Calculated properties

r2SCAN+rVV10 run on AgInSnSe4 (I-4) finished: magnetization M = 0.00 μB per atom
r2SCAN run on Sc2SiS (Cmcm) finished: magnetization M = 0.00 μB per atom
HSEsol run on BaTe3 (P-42_1m) finished: magnetization M = 0.00 μB per atom
r2SCAN+U run on Nd3FeO6 (Cmc2_1) (remark: 4f moments left out) finished: magnetization M = 0.50 μB per atom
r2SCAN+rVV10 run on vacancy-ordered double perovskite Cs2TiCl6 finished: magnetization M = 0.00 μB per atom
r2SCAN run on Na2Zn3F8 (C2/m) finished: magnetization M = 0.00 μB per atom
r2SCAN run on Ca5Cr2N7 (P-1) finished: magnetization M = 0.00 μB per atom
r2SCAN+rVV10 run on MnAs2S4 (C2/m) finished: magnetization M = 0.00 μB per atom
r2SCAN run on 1T-HfTe2 finished: magnetization M = 0.00 μB per atom
r2SCANh run on BaZr5O11 (P2_1/c) finished: magnetization M = 0.00 μB per atom
r2SCAN run on Ir2BrCl5 (Cm) finished: magnetization M = 0.00 μB per atom
r2SCAN+rVV10 run on GeSbS (P-1) finished: magnetization M = 0.00 μB per atom